PdNiAgIn2 in P3m1, 4 GPa by GGA-PBEsol => electron-phonon resistivity at 300 K 9.5 μΩ·cm
Ti2WCu6 in P6/mmm by GGA-PBEsol => electron-phonon resistivity at 300 K 16.7 μΩ·cm
W6AlSi in Pm-3 by GGA-PBEsol => electron-phonon resistivity at 300 K 19.7 μΩ·cm
Ga3AlN3P in P3m1 by r²SCAN (remark: doubtful) => electron-phonon resistivity at 300 K 34.1 μΩ·cm
BaCu2In in R-3m, lattice parameters set to BaPt2In values by GGA-PBEsol => electron-phonon resistivity at 300 K 31.6 μΩ·cm
ZrTa2AlC2 in P63/mmc by r²SCAN => electron-phonon resistivity at 300 K 19.1 μΩ·cm
PtCu2In in P4/mmm by GGA-PBEsol => electron-phonon resistivity at 300 K 9.2 μΩ·cm
W2Ru3Cu3 in Amm2 by GGA-PBEsol => electron-phonon resistivity at 300 K 37.9 μΩ·cm
HfTiCN in I41md by GGA-PBEsol => electron-phonon resistivity at 300 K 17.2 μΩ·cm
Nb3Pd in Pm-3n by r²SCAN (remark: doubtful) => electron-phonon resistivity at 300 K 211.3 μΩ·cm
Ta2CSi in Pmc21 by GGA-PBEsol => electron-phonon resistivity at 300 K 69.3 μΩ·cm
Ti3Ir2NiZn3 in P-62m, lattice parameters set to Ti3Ir2NiAl3 values by GGA-PBEsol => electron-phonon resistivity at 300 K 112.1 μΩ·cm
Ru3CuAl4 in Pmmm by r²SCAN => electron-phonon resistivity at 300 K 6.0 μΩ·cm
Rh2Cu3Al3 in P-62m by GGA-PBEsol => electron-phonon resistivity at 300 K 12.4 μΩ·cm
ScIrRh6 in Fm-3m by GGA-PBEsol => electron-phonon resistivity at 300 K 8.3 μΩ·cm
Ti4GaC2P in P-6m2 by GGA-PBEsol => electron-phonon resistivity at 300 K 24.2 μΩ·cm
BaSrZn2SiGa in P3m1, lattice parameters set to BaSrZn2SiSn values by r²SCAN => electron-phonon resistivity at 300 K 76.1 μΩ·cm
ZrAuGe2 in P4/nmm by GGA-PBEsol => electron-phonon resistivity at 300 K 33.6 μΩ·cm
ZrNb2Al in P4/mmm by r²SCAN => electron-phonon resistivity at 300 K 47.7 μΩ·cm
ScTiCu4Al2 in P4/mmm by r²SCAN => electron-phonon resistivity at 300 K 12.9 μΩ·cm
Sr2Rh3Zn in R-3m, lattice parameters set to La2Rh3Zn values by GGA-PBEsol => electron-phonon resistivity at 300 K 48.8 μΩ·cm
Y4OS3 in Cmmm by GGA-PBEsol => electron-phonon resistivity at 300 K 51.5 μΩ·cm
Ir2Pt in I4/mmm by GGA-PBEsol => electron-phonon resistivity at 300 K 7.5 μΩ·cm
La2Al3Ge in Pmm2 by GGA-PBEsol => electron-phonon resistivity at 300 K 45.7 μΩ·cm
TiWPt6 in P-6m2 by GGA-PBEsol => electron-phonon resistivity at 300 K 38.6 μΩ·cm
NbMo2 in P4/nmm by GGA-PBEsol => electron-phonon resistivity at 300 K 6.1 μΩ·cm
VNbN2 in Pmm2 by GGA-PBEsol (remark: doubtful) => electron-phonon resistivity at 300 K 24.3 μΩ·cm
RuPt2Au in P4/mmm by r²SCAN => electron-phonon resistivity at 300 K 15.7 μΩ·cm
SrPtAl2 in R3m by GGA-PBEsol => electron-phonon resistivity at 300 K 24.9 μΩ·cm
BaCuAlSi2 in I-4m2 by r²SCAN => electron-phonon resistivity at 300 K 46.1 μΩ·cm
Ti2CuAl3 in Cmmm, lattice parameters set to Ti2PtAl3 values by GGA-PBEsol => electron-phonon resistivity at 300 K 20.7 μΩ·cm
Ru7Ir in Cmm2 by r²SCAN => electron-phonon resistivity at 300 K 7.6 μΩ·cm